{"compound": "platinum dialuminide (PtAl2)", "space_group": "No. 225", "system": "fluorite type, uniaxial deformation normal to (111), transverse strains held at zero", "method": "DFT-r2SCAN", "Pt-Al bond length (most elongated bond of this type) under a tensile strain of 15% [Å]": 2.846, "Pt-Al bond length (most elongated bond of this type) under a tensile strain of 18% [Å]": 2.929, "Pt-Al bond length (most elongated bond of this type) under a tensile strain of 21% [Å]": 3.027, "Pt-Al bond length (most elongated bond of this type) under a tensile strain of 24% [Å]": 3.137}